With r²SCAN+rVV10 on rescaled r²SCAN geometries, we obtain for the V_Si–Cl complex in IrSi in Pnma (remark: not checked against measurements; the small cell strains the interstitial, raising its energy) a log₁₀ cv for 50% Cl trapping at 100 °C (cv in vacancies per host atom) of -64.5, a log₁₀ cv for 50% Cl trapping at 400 °C (cv in vacancies per host atom) of -36.0 and a log₁₀ cv for 50% Cl trapping at 800 °C (cv in vacancies per host atom) of -22.7.
With PBEsol on rescaled r²SCAN geometries, we obtain for the V_Si–Cl complex in Ni2Si in Pnma (remark: not checked against measurements; the small cell strains the interstitial, raising its energy) a log₁₀ cv for 50% Cl trapping at 100 °C (cv in vacancies per host atom) of -60.1, a log₁₀ cv for 50% Cl trapping at 400 °C (cv in vacancies per host atom) of -33.7 and a log₁₀ cv for 50% Cl trapping at 800 °C (cv in vacancies per host atom) of -21.5.